Simulation summary

## ordered W₀.₅Mo₀.₅Te₂ (space group #59)
r2SCAN+rVV10 results
calculated smallest direct gap: 0.936 eV

## ordered AlTe₀.₅Se₀.₅ (space group #160)
PBE+D2 results
calculated smallest direct gap: 1.237 eV